crystal; symmetry; system; measured; theory; lattice part of the thermal conductivity parallel to c at room temperature (Boltzmann transport theory, HSE06 hybrid DFT) [W/m·K]
BaLaBiTe; P4/mmm; temperature: 300; -; HSE; 4.22
tetragonal Zn4H2SCl4; I-4; temperature: 300; -; HSE; 0.40
trigonal SrZnGaSi5As2; P-3m1; temperature: 300; -; HSE; 2.61
tetragonal K2ZnGeS4; I-42m; temperature: 300; -; HSE; 4.00
orthorhombic K2Pd3Te4; Fddd; temperature: 300; -; HSE; 0.18
stannite-type Cu2ZnGeS4; -; temperature: 300; -; HSE; 7.40
delafossite CuCoO2; R-3m; temperature: 300, grain: 20; -; HSE; 119.36
CsCuO; I4/mmm; temperature: 300; -; HSE; 0.87
wurtzite BeO; -; temperature: 300; thermal conductivity = 250 W/(m K) (wurtzite, ceramic); HSE; 382.53
rhombohedral perovskite LaAlO3; -; temperature: 300; thermal conductivity = 0.32 W/(cm K) (single crystal, substrate at superconducting YBCO bolometer operating temperature); HSE; 10.42
CuAu-I ordered InGaAs2; P-4m2; temperature: 300; In0.5Ga0.5As (alloy, F-43m): thermal conductivity = 0.05 W/(cm K) (polycrystal, lattice part, minimum of the alloy series); HSE; 19.90
wurtzite ZnO; -; temperature: 300; thermal conductivity = 54 W/(m K) (single crystal, along c, 300 K); HSE; 58.56
monoclinic Pb3Cu8ZnO8; P2; temperature: 300; -; HSE; 2.74
Ca3Ta2Nb4O12; Pmm2; temperature: 300; -; HSE; 30.13
triclinic TlBaLaSi3O9; P-1; temperature: 300; -; HSE; 0.80
orthorhombic AsP; Cmc21; temperature: 300; -; HSE06+D3; 14.96
monoclinic Cs2Ga2TaO5(AsO4); P21/m; temperature: 300; -; HSE; 1.04
zinc-blende MgS; -; temperature: 300; -; HSE; 42.34
CuRhO2; P63/mmc; temperature: 300; -; HSE; 114.18
orthorhombic PbTa2O6; Pnma; temperature: 300; -; HSE; 1.44
wurtzite SiC; -; temperature: 300; SiC (4H, P63mc): thermal conductivity = 345 W/(m K) (single crystal, along c, 300 K, semi-insulating); HSE; 481.70
monoclinic TlBaPrSc2Se2S4; Cc; temperature: 300; -; HSE; 0.56
ZnBeO2; I-42d; temperature: 300; -; HSE; 23.79
rhombohedral ZnAlON; R3m; temperature: 300, grain: 20; -; HSE; 44.16